DFT results

Sr$_{2}$SCl$_{2}$ (#166) / LDA / bulk modulus: 41 GPa
Nb9Fe2Ru (C2/m) / r2SCAN / bulk modulus: 203 GPa
IrAsTe (#31) / PBEsol / bulk modulus: 148 GPa
Li$_{2}$PbSnS$_{2}$Se$_{2}$ (#5) / PBEsol / bulk modulus: 32 GPa
La$_{2}$SbSe (#166) / PBEsol / bulk modulus: 66 GPa
ScCoC$_{2}$ (#38) / LDA / bulk modulus: 212 GPa
Ti4RuCu (P4/mmm) / PBEsol / bulk modulus: 153 GPa
KSrHgBi (#216) / PET-MAD-S 1.6 (machine-learned potential) / bulk modulus: 24 GPa
La2WN4 (Fddd) / PBEsol / bulk modulus: 121 GPa
BaZrSi2O7 (C2) / rigid-ion Morse (force field) / bulk modulus: 132 GPa
ordered Mg$_{0.25}$Cd$_{0.5}$Hg$_{0.25}$Se (#25) / PET-OMAD-S+D3(BJ) (machine-learned potential) / bulk modulus: 54 GPa
YCu$_{3}$P (#107) / HSE06 / bulk modulus: 109 GPa
MgHfPtZn (#216) / LDA / bulk modulus: 158 GPa
ScTiN$_{2}$ (#166) / PBEsol / bulk modulus: 256 GPa
CsAlSe$_{2}$ (#15) / PET-OMAD-S (machine-learned potential) / bulk modulus: 14 GPa
CdIn$_{2}$SnO$_{6}$ (#148) / PBEsol / bulk modulus: 133 GPa